| Crystal | Symmetry | Case | Functional | Remark | Core-level O 1s binding-energy shift (relative to the perfect crystal) [eV] |
|---|---|---|---|---|---|
| quartz (silicon dioxide) | P3₂21 | boron–vacancy complex (B_Si–V_O), charge +1, atom: O with 3 Si at 1.77 to 1.82 Å, 1.8 Å from the defect | PBEsol ΔSCF on r2SCAN geometries | such values missed their lab check; an unsure alignment | 2.89 |